First-principles data

free-standing (111) slab of polar orthorhombic (Pca21) Hf0.5Zr0.5O2 with 3 cation layers, c-axis polarization, plane-by-plane Hf/Zr alternation, top and bottom each with 4 × (2 F in place of one O) per 45 Å² cell by r2SCAN+rVV10 (remark: not checked against measurements; includes the effect of the field from its faces' net charge; it may have no barrier to the lower form; only metastable) → excess energy normalised to surface area, averaged over both sides, taking the crystal and free HF and H2O at 0 K as zero -0.819 J m-2, energy measured from bulk monoclinic (P21/c) and reservoirs of free HF and H2O at 0 K -348.0 meV per cation, substitution energy per O replaced with 2 F, relative to the clean slab, with HF as reactant and H2O as by-product (negative if exothermic) -1.708 eV, energy relative to the most stable structure found for this film 51 meV per cation
a free-standing (010) film of 2 cation layers cut from antipolar orthorhombic (Pbca) ZrO2, indexed on a 10.1 × 5.3 × 5.1 Å cell, bare by r2SCAN+rVV10 (remark: not checked against measurements; the film left that phase as it relaxed, and what it became depends on the search) → surface excess energy per unit area relative to the parent crystal, averaged over both sides 1.527 J m-2, relative energy with the bulk monoclinic (P21/c) phase set to zero 1240.9 meV per cation, vacuum-level difference ΔE_vac between the two sides (absolute value) 0.00 eV
free-standing (011) slab of polar orthorhombic (Pca21) HfO2 with 7 cation layers, polar axis ∥ c, adsorbate-free by HSE06 on r2SCAN+rVV10 geometries (remark: not checked against measurements; includes the effect of the field from its faces' net charge; it may have no barrier to the lower form; only metastable) → surface excess energy per unit area relative to the parent crystal, averaged over both sides 1.749 J m-2, relative energy with the bulk monoclinic (P21/c) phase set to zero 651.6 meV per cation